{"compound": "Ag3PrSe3", "space_group": "P-31m", "system": "neutral point defect V(Ag), Ag-rich chemical potentials", "method": "r2SCAN+rVV10", "defect formation energy [eV]": 0.68}
{"compound": "Cd2Li4P2Se", "space_group": "P-3m1", "system": "neutral point defect V(Se), Se-rich chemical potentials", "method": "r²SCAN", "defect formation energy [eV]": 4.99}
{"compound": "Pt3Ni2Ta4", "space_group": "Imm2", "system": "neutral point defect V(Ni), Ni-rich chemical potentials", "method": "r²SCAN", "defect formation energy [eV]": 1.60}
{"compound": "AlPt5Y", "space_group": "P4/mmm", "system": "neutral point defect V(Pt), Pt-rich chemical potentials", "method": "r²SCAN", "defect formation energy [eV]": 0.91}
{"compound": "MnEr2N3", "space_group": "Immm", "system": "neutral point defect V(Mn), Mn-rich chemical potentials", "method": "r²SCAN", "defect formation energy [eV]": 4.84}
{"compound": "Tm16SbTe26", "space_group": "C2", "system": "neutral Te vacancy, Te-rich", "method": "r2SCAN+rVV10", "defect formation energy [eV]": 0.80}
{"compound": "Ac2Si2S7", "space_group": "P-1", "system": "neutral Si vacancy, Si-rich", "method": "r²SCAN", "defect formation energy [eV]": 3.70}
{"compound": "Hf2ScLi4N5", "space_group": "P2_1/m", "system": "neutral point defect V(N), N-rich chemical potentials", "method": "r²SCAN", "defect formation energy [eV]": 3.99}
{"compound": "In2PtPd", "space_group": "P-3m1", "system": "neutral point defect V(Pd), Pd-rich chemical potentials", "method": "r²SCAN", "defect formation energy [eV]": 1.51}
{"compound": "TaIrCa2O6", "space_group": "P2_1/c", "system": "neutral point defect V(O), O-rich chemical potentials", "method": "r²SCAN", "defect formation energy [eV]": 4.71}
{"compound": "Y2PtGe", "space_group": "Amm2", "system": "neutral Pt vacancy, Pt-rich", "method": "r²SCAN", "defect formation energy [eV]": 2.57}
{"compound": "W7Ti2N10", "space_group": "P4/mmm", "system": "neutral point defect V(N), N-rich chemical potentials", "method": "r²SCAN", "defect formation energy [eV]": 1.27}
{"compound": "Mo5WSm6O18", "space_group": "P2_1", "system": "neutral point defect V(Mo), Mo-rich chemical potentials", "method": "r2SCAN+U", "defect formation energy [eV]": 0.33}
{"compound": "Zr2InLuN2", "space_group": "P6_3/mmc", "system": "neutral point defect V(N), N-rich chemical potentials", "method": "r²SCAN", "defect formation energy [eV]": 4.31}
{"compound": "SrLa3Al4O12", "space_group": "R-3m", "system": "neutral O vacancy, O-rich", "method": "r²SCAN", "defect formation energy [eV]": 0.29}
{"compound": "Ti2Fe2Sr3BaO12", "space_group": "P4/mmm", "system": "neutral point defect V(O), O-rich chemical potentials", "method": "r2SCAN+U", "defect formation energy [eV]": 0.42}
{"compound": "PdHfO4", "space_group": "P2/c", "system": "neutral O vacancy, O-rich", "method": "r²SCAN", "defect formation energy [eV]": 2.41}
{"compound": "AgK5P2", "space_group": "P6_3/mmc", "system": "neutral point defect V(Ag), Ag-rich chemical potentials", "method": "r²SCAN", "defect formation energy [eV]": 1.36}
{"compound": "WCa3O6", "space_group": "R-3", "system": "neutral point defect V(O), O-rich chemical potentials", "method": "r²SCAN", "defect formation energy [eV]": 6.36}
{"compound": "AlGaSb2", "space_group": "P-4m2", "system": "neutral point defect V(Al), Al-rich chemical potentials", "method": "r2SCAN+rVV10", "defect formation energy [eV]": 2.75}
{"compound": "Mn2FeC6N6", "space_group": "P-31m", "system": "neutral point defect V(Mn), Mn-rich chemical potentials", "method": "r²SCAN", "defect formation energy [eV]": 4.45}
{"compound": "orthorhombic GaLaO3", "system": "neutral point defect V(O), O-rich chemical potentials", "method": "HSE", "defect formation energy [eV]": 5.46}
{"compound": "AlFeNa2O4", "space_group": "C222_1", "system": "neutral point defect V(O), O-rich chemical potentials", "method": "r2SCAN+U", "defect formation energy [eV]": 5.70}
{"compound": "SnZn19CuGe19N40", "space_group": "P1", "system": "neutral point defect V(N), N-rich chemical potentials", "method": "r²SCAN", "defect formation energy [eV]": 0.52}